formula & case & functional & remark & apparent activation energy relative to the gas-phase reactant [eV] \\
\hline
reaction Ir(EtCp)(chd)* → Ir(cyclo[C(CHCH3)CHCHCHCH])(chd)* + H* on Ir(111) & chd: 1,3-cyclohexadiene & RPBE//rev-vdW-DF2 & - & 1.32 \\
the reaction CH3OH* → CH3* + OH* on Mo(110) precovered with 10.7 F per nm² & 1.12 nm² cell & RPBE//rev-vdW-DF2 & the layer has a lower arrangement that the search missed; counts from the reactant's rearranged layer; the top may be too high, as its layer is in a higher form than the reactant's; any barrier to entering the layer is left out & 1.27 \\
the reaction Ru(cymene)(chd)* → Ru(chd)* + cymene* on Ru(0001) precovered with 0.6 cymene per nm² & 1.59 nm² cell, chd: 1,3-cyclohexadiene, cymene: p-cymene & r²SCAN+rVV10//rev-vdW-DF2 & the same calculation in rev-vdW-DF2 missed its lab check on clean surfaces' barriers; the barrier may be too high, as the path starts above the reactants' lowest state; any barrier to entering the layer is left out & -0.95 \\
scission of surface-bound SiF$_3$CH$_3$ into surface-bound CH$_3$ and SiF$_3$ on W(110) & - & RPBE//rev-vdW-DF2 & DFT didn't follow the whole path & 1.22 \\
reaction Rh(acac)(cod)* → Rh(cyclo[CH2CH2CHCHCH2CHCHCH])(acac)* + H* on Rh(111) precovered with 10.2 H per nm² & 1.57 nm² cell, acac: acetylacetonate, cod: 1,5-cyclooctadiene & optB88-vdW//rev-vdW-DF2 & the same calculation in rev-vdW-DF2 missed its lab check on clean surfaces' barriers; any barrier to entering the layer is left out & -1.37 \\
the reaction SiI4* → SiI3* + I* on Si-terminated TiSi(210) (axes b < c < a) & - & rev-vdW-DF2 & this method missed its lab check; it probably has a faster way to split & -2.85 \\
reaction Ru(C6H6)(chd)* → Ru(C6H6)* + chd* on Ru/Si-terminated CsCl-type RuSi(110) & chd: 1,3-cyclohexadiene & RPBE//rev-vdW-DF2 & only an estimate, as no saddle converged & 3.63 \\
the reaction SiH3CH3* → SiH2CH3* + H* on Si-terminated tetragonal WSi2(112) & - & RPBE//rev-vdW-DF2 & - & 0.62 \\